DFT results

SnEuBr4 (R-3m), 119Sn Mössbauer spectroscopy; r²SCAN+rVV10; ⟨δ⟩ relative to CaSnO3 or SnO2 4.26 mm/s
SmAsO4 (I41/amd); DFT-r2SCAN; in-plane (ab) electron effective mass 0.48 mₑ; electron effective mass along c 0.48 mₑ